formula; space group; system; method; result
Heusler HfPd2Sn; Fm-3m; -0.8% biaxial strain in the (001) plane; DFT (r2SCAN); "density of states within about 0.2 eV of the Fermi level 0.374 states/eV per atom; mean Fermi velocity 5.535 10⁵ m/s; energy relative to the unstrained cell -0.323 meV/atom; mean in-plane stress, positive in tension 0.251 GPa"
HfNbGe2; Imm2; on the lattice of HfMoGe2; HSE03; "density of states within about 0.2 eV of the Fermi level 0.721 states/eV per atom; mean Fermi velocity 2.487 10⁵ m/s"
TiTa2Mo; F-43m; -; MS0; "density of states within about 0.2 eV of the Fermi level 1.421 states/eV per atom; mean Fermi velocity 4.757 10⁵ m/s"
SnCdSe2; No. 123; in the CdHgSe2 lattice; DFT (r2SCAN); "density of states within about 0.2 eV of the Fermi level 0.171 states/eV per atom; mean Fermi velocity 7.730 10⁵ m/s"
La2PtCuN; P4/mmm; -; hybrid DFT (HSE06); density of states within about 0.2 eV of the Fermi level 0.506 states/eV per atom
Cu3SbTe4; I-42m; -; BEEF-vdW; density of states within about 0.2 eV of the Fermi level 0.415 states/eV per atom
Zn2Pt2ZrSr; No. 164; -; DFT (LDA); density of states within about 0.2 eV of the Fermi level 0.669 states/eV per atom
AlGa2CuLa; No. 44; in the LaPtGa2Al lattice; hybrid DFT (HSE06); density of states within about 0.2 eV of the Fermi level 0.238 states/eV per atom